Compound & Case & Functional & Remark & Result \\
\hline
S-graphene system (single atom, defect-free sheet, no substrate) & permeation TS & r2SCAN+rVV10 & bonds of the sheet break open & harmonic wavenumber of the guest with the sheet held still (highest mode) 676 cm-1; harmonic wavenumber of the guest with the sheet held still (2nd highest mode) 516 cm-1 \\
one N atom on free-standing graphene with a Stone-Wales defect & where it lands & r2SCAN+rVV10 & - & harmonic wavenumber of the guest with the sheet held still (highest mode) 953 cm-1; harmonic wavenumber of the guest with the sheet held still (2nd highest mode) 761 cm-1; harmonic wavenumber of the guest with the sheet held still (3rd highest mode) 405 cm-1 \\